Task: estimate the r²SCAN+rVV10 result for a surface Ru atom (bonded to 9 Ru, and to O of the adsorbate; level with the adsorbate-free surface's top heavy atom) beside intact adsorbed EtCOOH on adsorbate-free Ru(0001) (adsorbed at an areal density of 0.99/nm²).
Answer: shortest bond length Ru-Ru 2.60 Å, longest bond length Ru-Ru 2.73 Å and bond length Ru-O (to the adsorbate) 2.14 Å

Task: estimate the RPBE//r²SCAN+rVV10 result for the reaction H* + H* → H2(g) (recombinative desorption) at the two atoms of one dimer (Si-H and Si-H) on H-covered Si(001)-2×1, strained by −3.0% in its plane (2.22 nm² supercell) (remark: r2SCAN+rVV10 missed its lab check on barriers).
Answer: activation barrier 2.53 eV and reverse barrier (from the adsorbed products) 0.72 eV

Q: What does r²SCAN-D4//ωB97X-D3(BJ) give for gaseous BMeEt (name: ethyl(methyl)boron)?
A: The adiabatic ionization energy is 6.04 eV.

Task: estimate the r²SCAN+rVV10 result for a Cl atom (in ClF, which has no bond to the surface; bonded to F) of reacted ClF3 (split into ClF (with no bond to the surface), CH3F (with CH3 from the slab, with no bond to the surface) and F (on Si)) on amorphous SiO2 with 4.1 Si-CH3 per nm² (coverage 0.69 per nm²) (remark: one small patch, and a learned potential made the glass; other products may be lower).
Answer: bond length Cl-F 1.64 Å and height above the adsorbate-free surface's top heavy atom 0.6 Å

Q: What does r²SCAN give for silicon substituted for nickel at the coincidence-site-lattice (CSL) interface of NiAl(110) and Ru(0001) (energetically most stable site, one solute per 0.93 nm², matched 8:15 in surface cells, 30° rotated, Ru at -0.2% and -2.2% strain) (remark: an idealized interface, with no sites tried inside the Ru)?
A: The shortest Si-Ni distance from the solute is 2.25 Å, the shortest Si-Ru distance from the solute is 2.30 Å, the shortest Si-Al distance from the solute is 2.59 Å, the Bader charge of the Si solute is -0.33 e and the Voronoi volume of the Si solute is 12.6 Å³.

Q: What does BEEF-vdW on rev-vdW-DF2 geometries give for an ordered monolayer of the thiol C11H24OS (R-SH → RS* + ½ H2, R = 11-hydroxyundecyl) on bare W(110) substrate (remark: this kind of calculation missed its lab check)?
A: The packing density with the lowest energy per molecule (out of 3.54, 4.04 and 4.72) is 3.54 molecules/nm².

Q: What does r²SCAN+rVV10//rev-vdW-DF2 give for fluorine adatom layer on the silicon-terminated Mo3Si(110) surface (supercell area of 1.35 nm²) (remark: not checked against measurements; the surface itself rearranges)?
A: The mean formation energy per adsorbate (8.9 per nm², against F2(g)) is -3.91 eV, the mean formation energy per adsorbate (11.8 per nm², against F2(g)) is -3.89 eV and the mean formation energy per adsorbate (14.8 per nm², against F2(g)) is -3.85 eV.

Q: What does harmonic transition-state theory on r²SCAN+rVV10//rev-vdW-DF2 give for the decomposition of surface-bound CH2C(O)CHC(CH2)O to surface-bound CH2C(O)CHC(CH)O and hydrogen adatom on Rh(211) (remark: the same calculation in rev-vdW-DF2 missed its lab check on barriers; the slab's lower magnetic state isn't used)?
A: The log10 of the forward rate constant in s⁻¹ (200 °C) is 8.4, the log10 of the forward rate constant in s⁻¹ (300 °C) is 9.3, the log10 of the forward rate constant in s⁻¹ (400 °C) is 9.8 and the log10 of the backward rate constant in s⁻¹ (300 °C, per site at unit coverages) is 6.6.

Q: What does transition-state theory on optB88-vdW//r²SCAN+rVV10 give for the reaction O-H* + HfCp(OMe)3 → O-Hf(OMe)3* + CpH (HfCp(OMe)3 = (cyclopentadienyl)trimethoxohafnium) on hydroxylated m-ZrO2(-111) with 4.5 × 10¹⁴ bridging OH/cm² (surface cell area 1.33 nm², p = 10 Pa) (remark: r2SCAN+rVV10 missed its lab check on sticking probabilities; includes a rearrangement of the surface)?
A: The log10 of the net rate per site in s⁻¹, ignoring competing reactions (150 °C) is 4.1, the log10 of the net rate per site in s⁻¹, ignoring competing reactions (250 °C) is 4.1, the log10 of the net rate per site in s⁻¹, ignoring competing reactions (350 °C) is 4.1 and the log10 of the net rate per site in s⁻¹, ignoring competing reactions (450 °C) is 4.0.

Task: estimate the r²SCAN on HSE06 geometries result for Ti(Hf) in HfZrO4 (hafnium zirconate) in Pc (polar orthorhombic phase, Hf and Zr in alternate (001) planes, charge +1, spin 1/2, about C1 symmetry, nucleus: O with 1 Hf at 2.13 Å, 1 Ti at 2.14 Å, 1 O at 2.29 Å and 1 Zr at 2.29 Å, with the most spin) (remark: a lower, rearranged state exists; in a test radical the isotropic part was over 25% off the all-electron value).
Answer: isotropic ¹⁷O hyperfine coupling a -84.5 MHz and axial ¹⁷O hyperfine coupling b (A∥ = a + 2b) -85.9 MHz

Task: estimate the r²SCAN result for a Ga atom (bonded to 4 O; 3.35 Å from the defect) at interstitial H (charge -1; as H on metal; nearest metals Zn at 1.7 Å, In at 1.9 Å, Zn at 3.0 Å, Ga at 3.3 Å and Ga at 3.5 Å) in low-density amorphous InGaZnO4 (5.53 g/cm³) (remark: such values missed their lab check; a learned potential made the glass; usually not the lowest form at this charge).
Answer: quadrupole coupling C_Q of ⁷¹Ga -21.9 MHz and field-gradient asymmetry η 0.80

Task: estimate the LAK ΔSCF on r²SCAN geometries result for a Ti atom (bonded to 5 N at 2.05 to 2.16 Å; 2.2 Å from the defect's centre; 4.3 Å into the electrode from the electrode's outer plane) at an N vacancy (4.3 Å into the electrode from the electrode's outer plane) in a stack of amorphous Al2O3 capacitor with TiN(001) electrodes and 5.2 excess O atoms per nm² (remark: atoms' shifts narrowly missed their lab check; one small model of the interface; the stack has a lower, rebuilt form).
Answer: core-level Ti 2p binding-energy shift (relative to the same atom without the defect) -0.30 eV

Q: What does HSE give for F on O's site next to a vacancy of O in monoclinic HfO2 in P21/c (on the O site with 3 Hf neighbours at a mean 2.08 Å and the O site with 3 Hf neighbours at a mean 2.08 Å, net spin 0 μB at charge +3 and 1 μB at charge +2) (remark: the pair isn't bound at some charges; the host also self-traps holes; such barriers missed their lab check, and real ones can be far lower)?
A: The classical capture barrier from the configuration-coordinate curves (hole capture at charge +2) is 1.09 eV and the Marcus capture barrier (hole capture at charge +2) is 0.92 eV.

Q: What does r²SCAN + SOC give for CsCl-type AlPd (remark: not checked against measurements)?
A: The ballistic conductance per area (across the (001) plane) is 0.899 ×10¹⁵ S/m², the ballistic conductance per area (across the (110) plane) is 0.917 ×10¹⁵ S/m², the ballistic conductance per area (across the (111) plane) is 0.953 ×10¹⁵ S/m² and the ballistic conductance per area (mean over all planes) is 0.920 ×10¹⁵ S/m².

Task: estimate the HSE result for Zn(Si) in sinoite (disilicon dinitride oxide) (charge +1, spin 3/2, about C1 symmetry, nucleus: O with 1 Si at 1.58 Å and 1 Zn at 1.81 Å, 2.97 Å from the atom with the most spin) (remark: not fully relaxed).
Answer: isotropic ¹⁷O hyperfine coupling a -4.36 MHz, axial ¹⁷O hyperfine coupling b (A∥ = a + 2b) -2.96 MHz, quadrupole coupling eQVzz/h of ¹⁷O -4.00 MHz, field-gradient asymmetry η 0.55, net spin on the atom (in its Voronoi cell) 0.054 electrons and net s spin on the atom (in its PAW sphere) 0.002 electrons

Q: What does r²SCAN give for the P-4m2 phase of Si3Ge with tellurium substituted for 2.08% of its germanium atoms (2.5×10²⁰ dopants per cm³) (neutral dopants arranged periodically in an ordered alloy, fixed undoped r2SCAN cell, without spin-orbit interaction) (remark: the same calculation in HSE06 missed its lab check; the mass is rough, as the band is strongly mixed; the sampled k-points may miss some valleys)?
A: The optical effective mass of the electrons is 0.476 m_e and the unscreened plasma energy is 1.21 eV.

Q: What does r²SCAN+rVV10 give for wurtzite Al0.667Ca0.167Si0.167N, 180° domain wall, (10-10) wall plane (inversion domain boundary of zigzag IDB* type, one randomly generated alloy arrangement with 216 sites) (remark: not checked against measurements; a lower form on the path isn't counted)?
A: The wall energy is 158 mJ/m² and the mean barrier for the wall to move one step, held flat is 509 mJ/m².

Q: What does ωB97M-V without VV10//ωB97X-D3(BJ) give for gaseous V(SH)2 (name: bis(sulfanyl)vanadium) (remark: not checked against measurements)?
A: The mean static electronic polarizability is 12.1 Å³.

Q: What does HSE give for a nearest-neighbor F(O)–F(O) pair in bixbyite yttrium(III) oxide (global-minimum configuration found for each charge state) (remark: the pair may not be bound; its two charges lie on unlike sites or axes; not checked against measurements)?
A: The transition level above valence band (+2/0) is 4.71 eV, the pressure coefficient of the transition level's height above the valence band (+2/0) is 8 meV/GPa and the pressure coefficient of the transition level's depth below the conduction band (+2/0) is 21 meV/GPa.

Task: estimate the HSE06 on r²SCAN geometries result for an In atom (bonded to 6 O; 3.78 Å from the defect) at interstitial H (charge -1; as a hydroxyl; nearest metals Ga at 2.5 Å, In at 2.7 Å, In at 3.0 Å, In at 3.0 Å and In at 3.3 Å) in amorphous indium gallium zinc oxide with an atomic ratio of In:Ga:Zn = 3:1:1 (remark: such values missed their lab check, which had only other elements; a learned potential made the glass; it may ionize in a larger cell; metals trap two of the electrons, and in HSE06 such forms are almost never as stable as charge +1; includes a lasting rearrangement of the glass; the sign means little, as η is near 1).
Answer: quadrupole coupling C_Q of ¹¹⁵In 222 MHz

Task: estimate the B3LYP-D4/C-PCM result for the attack of the F⁻ ion on SiH(SiH3)2–Cl (a cluster mimicking halogen-etched silicon) with Si–Cl bond cleavage under aqueous conditions (3 additional explicit water molecules, 1 M etchant, associative mechanism) (remark: this method missed its lab check; rough, as its top isn't a saddle).
Answer: Gibbs energy rise at 25 °C (between the two points that set ωB97M-V's barrier) 23.3 kJ/mol

Q: What does LC-ωPBE-D3(BJ)/SMD//B3LYP-D4 give for Ta–N bond scission in TaO(OH)2-NHTaO(OH)2 (oxidized Ta nitride surface cluster) by aqueous HF in the presence of H3O⁺ (with 3 extra waters treated explicitly, 1 mol L⁻¹ preassembled etchant, metal first coordinates the incoming group) (remark: this method missed its lab check; the metal has fewer neighbors than in many solids, so may react far more easily than its film; the metal may hold too few waters; ωB97M-V's barriers on metals are below measured ones; forms with a further bridge, which can be much lower, were left out)?
A: The Gibbs energy barrier at 25 °C (largest rise from the reactants or any minimum reached first) is 57.8 kJ/mol and the log10 of the Eyring rate per bond in s⁻¹ (25 °C, 1 mol/L of preassociated etchant) is 2.7.

Task: estimate the ωB97M-V//ωB97X-D3(BJ) result for gaseous TiCl2(NH2) (name: amidodichlorotitanium).
Answer: Ti 3d share of the extra electron's orbital in the relaxed anion 89 %, share of the extra electron's orbital in the relaxed anion that lies outside the free atoms' occupied shells 5 % and root-mean-square radius of the extra electron's orbital in the relaxed anion 1.1 Å

Task: estimate the ωB97M-V/SMD//B3LYP-D4 with 12 explicit outer waters result for [Pb(C2H2N3)(H2O)4]⁺ dissolved in water (square pyramidal, singlet, ligand bound by 1 ring N; ligand, in any protonation state: 1,2,4-triazole).
Answer: total intrinsic atomic orbital charge on the outer waters 0.13 e

Task: estimate the r²SCAN ΔSCF result for a nearest-neighbor C(O)–N(O) pair in monoclinic gallia (charge +3, on the O site with 3 Ga at 1.84 to 1.94 Å, atom: N with 1 C at 1.29 Å and 2 Ga at 1.97 to 2.06 Å, part of the defect) (remark: such values missed their lab check).
Answer: core-level N 1s binding-energy shift (relative to N on O's site at charge -1) 3.61 eV, initial-state part of the N 1s shift (relative to N on O's site at charge -1) 3.31 eV and final-state (screening) part of the N 1s shift (relative to N on O's site at charge -1) 0.30 eV

Q: What does r²SCAN + defect scattering theory give for Ag on Al's site in Al3Sc in Pm-3m (remark: not checked against measurements)?
A: The residual resistivity in the dilute limit is 5.89 μΩ cm per at.%.

Task: estimate the r²SCAN+rVV10 on rescaled rev-vdW-DF2 geometries result for Ag in place of one Al atom 4.7 Å below the Al(111) surface (remark: the same calculation in rev-vdW-DF2 missed its lab check on pure metals).
Answer: substitution energy (Ag taken from solid Ag, Al returned to solid Al) 0.31 eV

Q: What does ωB97M-V//r²SCAN+rVV10 give for HNEt2 adsorbed on hydroxylated α-Al2O3(0001), with 15.3 bridging OH per nm² (molecularly adsorbed at 0.73 per nm²) (remark: not checked against measurements)?
A: The adsorption energy (negative if bound) is -0.76 eV.

Q: What does r²SCAN-D4//ωB97X-D3(BJ) give for the gas-phase dissociation ZnCp → Zn + Cp (remark: not checked against measurements)?
A: The bond dissociation energy at 0 K is 0.77 eV.

Task: estimate the rev-vdW-DF2 result for the reaction CH2CCH* → CHCCH* + H* on Si-terminated CoSi2(111) (remark: not checked against measurements).
Answer: reaction energy (each species adsorbed separately) 0.45 eV

Task: estimate the r²SCAN+rVV10 result for a single Ru adatom on Cu(100) with Ta in a quarter of its top layer (remark: this method missed its lab check on metal adatoms; the added element's arrangement is assumed; one such structure, met by chance).
Answer: adsorption energy from the free atom, once it has entered or rearranged the surface -7.090 eV

Q: What does r²SCAN+rVV10 give for planar-constrained hexagonal h-Al0.75Sc0.25N with 16.7% of the cations replaced by Y (on a wurtzite-phase (0001) template at -3% epitaxial strain, single quasirandom Al28Sc12Y8N48 supercell)?
A: The effective coordination number of Al is 3.3, the mean bond length of Al is 1.827 Å, the effective coordination number of Y is 4.3, the mean bond length of Y is 2.183 Å, the effective coordination number of Sc is 4.0 and the mean bond length of Sc is 2.039 Å.